Computed values

α-cristobalite SiO2(101) with 4.9 single silanols per nm², band of the symmetric Mo-Cl stretch of Cl bonded to Mo (mixed with the skeletal bend at Mo bonded to two Cl, N and two O; one mode per cell) at the reacting site after the step O-MoOCl3* + NH3 → O-MoOCl2(NH2)* + HCl (earlier: MoOCl4 binds at O-H and loses Cl as HCl), 1.6 nm² cell by r2SCAN+rVV10 (remark: the product may have lower forms) -> average length of the stretching bonds 2.388 Å, bond-projected interatomic force constant in Cartesian coordinates 7.0 eV/Å²